Sb_2 on H-terminated Si(100)-(2×1), one H per dimer atom (most stable flat-lying geometry) was studied in r2SCAN+rVV10, where its shortest Sb-Sb distance within the cluster equals 2.48 Å, its shortest distance to a surface H atom equals 3.17 Å, its net Bader charge on the cluster equals 0.04 e, its net Hirshfeld spin moment on the cluster equals 0.0 μB and its adhesion energy against the free cluster frozen in this shape (positive if bound) equals 0.25 eV.
Within r2SCAN+rVV10, Sb_2/1T-HfS<sub>2</sub> (monolayer) (most stable flat-lying geometry) is found to have a shortest Sb-Sb distance within the cluster of 2.49 Å, a shortest distance to a surface S atom of 3.48 Å, a net Bader charge on the cluster of 0.11 e, a net Hirshfeld spin moment on the cluster of 0.0 μB and an adhesion energy against the free cluster frozen in this shape (positive if bound) of 0.33 eV.
Sb2 cluster adsorbed on clean ZrN(100) (most stable structure that is 3D or stands on the surface) was studied in r2SCAN+rVV10 (remark: the program warned about an electronic state), where its shortest Sb-Sb distance within the cluster equals 2.75 Å, its shortest distance to a surface N atom equals 2.63 Å, its net Bader charge on the cluster equals -1.00 e, its net Hirshfeld spin moment on the cluster equals 1.6 μB and its adhesion energy against the free cluster frozen in this shape (positive if bound) equals 2.51 eV.
a 2-atom Sb cluster on bare θ-TaN(0001), ending in Ta (lowest heaped or upright form) was studied in DFT-PBEsol, where its shortest Sb-Sb distance within the cluster equals 2.66 Å, its shortest distance to a surface Ta atom equals 2.77 Å, its net Bader charge on the cluster equals -0.46 e, its net Hirshfeld spin moment on the cluster equals 1.3 μB and its adhesion energy against the free cluster frozen in this shape (positive if bound) equals 3.09 eV.